{"compound": "BaSr2CdTe4", "space_group": "P2/m", "method": "HSE06 hybrid DFT", "remark": "doubtful", "conduction-band effective mass [mₑ]": 0.16}
{"compound": "CuAgSbO₃", "space_group": "Pc", "system": "under 10 GPa pressure", "method": "HSE06 hybrid DFT", "conduction-band effective mass [mₑ]": 1.81}
{"compound": "α-krypton(II) fluoride", "method": "HSE06+D3", "conduction-band effective mass [mₑ]": 1.15}
{"compound": "LuSiO", "space_group": "R3̄m", "system": "applied [112̄0]–[11̄00] shear of +3.38%", "method": "r2SCAN-L", "conduction-band effective mass [mₑ]": 0.29}
{"compound": "AuAlGeSe₄", "space_group": "I4̄", "system": "in the AuAlSiSe₄ lattice", "method": "HSE06 hybrid DFT", "conduction-band effective mass [mₑ]": 0.17}
{"compound": "Sb4TeSe3Cl4", "space_group": "P3m1", "system": "-2.4% biaxial strain in the (0001) plane", "method": "BEEF-vdW", "conduction-band effective mass [mₑ]": 0.26}
{"compound": "barium metaniobate", "space_group": "Pmma", "system": "(010) in-plane biaxial strain of +1.6%", "method": "r2SCAN meta-GGA", "remark": "doubtful: the result may have an error that comes from the set-up or the analysis", "conduction-band effective mass [mₑ]": 0.65}
{"compound": "C₁₂H₁₀Cl₂CdN₂O₄", "space_group": "P1̄", "method": "r2SCAN+D3(BJ)", "remark": "doubtful", "conduction-band effective mass [mₑ]": 5.81}
{"compound": "C10H4Cl2N2S", "space_group": "P-1", "method": "r2SCAN+D3(BJ)", "remark": "doubtful", "conduction-band effective mass [mₑ]": 2.57}
{"compound": "Zn2Si2PSb2As", "space_group": "P1", "system": "P1 order with 50% unlike pairs", "method": "rMS-RPBEl", "conduction-band effective mass [mₑ]": 0.15}
{"compound": "SnH₂F₂", "space_group": "C2/c", "method": "rev-vdW-DF2", "conduction-band effective mass [mₑ]": 0.99}
{"compound": "Cd₄STe₃", "space_group": "P4̄3m", "system": "in the Hg₄STe₃ lattice", "method": "HSE06 hybrid DFT", "conduction-band effective mass [mₑ]": 0.11}
{"compound": "C₆HCl₂N₃O₆", "space_group": "C2", "system": "under 1.5 GPa pressure", "method": "DFT-LDA", "remark": "doubtful", "conduction-band effective mass [mₑ]": 5.07}
{"compound": "MgZn₅S₆", "space_group": "C222", "method": "PBEsol+D3", "conduction-band effective mass [mₑ]": 0.18}
{"compound": "AgCd₂SbSe₄", "space_group": "Cm", "method": "r2SCAN meta-GGA", "remark": "doubtful", "conduction-band effective mass [mₑ]": 0.41}
{"compound": "molybdenum(IV) selenide", "space_group": "P6̄m2", "system": "under 4 GPa pressure", "method": "DFT-LDA", "conduction-band effective mass [mₑ]": 0.48, "expt.": "MoSe2 (P63/mmc): electron mass = 0.8 m_e (monolayer)"}
{"compound": "CdPb₄S₄Se", "space_group": "R3m", "method": "DFT (PBEsol)", "conduction-band effective mass [mₑ]": 0.14}
{"compound": "post-perovskite magnesium metagermanate", "space_group": "Cmcm", "system": "(001) in-plane biaxial strain of -1%", "method": "r2SCAN meta-GGA", "conduction-band effective mass [mₑ]": 0.32}
{"compound": "Cd₂Mn₂SSe₃", "space_group": "P1", "system": "ε_[001] = -1.2%, uniaxial", "method": "AK13", "conduction-band effective mass [mₑ]": 0.41}
{"compound": "WTe2", "space_group": "P-6m2", "system": "-1.5% biaxial strain in the (0001) plane, other dimensions held", "method": "GLLB-SC", "conduction-band effective mass [mₑ]": 0.45}
{"compound": "InGa₂Al₂P₅", "space_group": "C222", "method": "TM", "conduction-band effective mass [mₑ]": 0.36}
{"compound": "PbZnSe₂", "space_group": "Pmc2₁", "method": "DFT (PBEsol)", "conduction-band effective mass [mₑ]": 0.47}
{"compound": "TiCl2", "space_group": "Fmm2", "system": "+0.5% biaxial strain in the (010) plane", "method": "DFT-LDA", "remark": "doubtful", "conduction-band effective mass [mₑ]": 0.97}
{"compound": "Na3VTe4", "space_group": "I-43m", "method": "r2SCAN meta-GGA", "conduction-band effective mass [mₑ]": 0.46}
{"compound": "NiAs-type magnesium telluride", "system": "(0001) in-plane biaxial strain of +4.5%", "method": "M06-SX", "conduction-band effective mass [mₑ]": 0.27}
{"compound": "CClN", "space_group": "Imm2", "method": "rVV10", "remark": "doubtful", "conduction-band effective mass [mₑ]": 1.08}
{"compound": "SrNb2S6", "space_group": "P-31m", "method": "r2SCAN meta-GGA", "remark": "doubtful", "conduction-band effective mass [mₑ]": 1.24}
{"compound": "SrPS₄", "space_group": "P1̄", "method": "WC", "remark": "doubtful", "conduction-band effective mass [mₑ]": 1.89}
{"compound": "C₇H₅NS₅", "space_group": "P1̄", "system": "ε_[100] = -1%, uniaxial", "method": "HISS", "conduction-band effective mass [mₑ]": 1.58}
{"compound": "NaSrTiNbO₆", "space_group": "F4̄3m", "method": "mBJ", "conduction-band effective mass [mₑ]": 0.63}
{"compound": "BeMg3S4", "space_group": "I-42m", "system": "on the lattice of BeCd3S4", "method": "r2SCAN meta-GGA", "conduction-band effective mass [mₑ]": 0.27}
{"compound": "tetragonal strontium hafnium oxide", "space_group": "I4/mcm", "system": "ε_[110] = -0.75%, uniaxial", "method": "HSE06 hybrid DFT", "conduction-band effective mass [mₑ]": 0.59}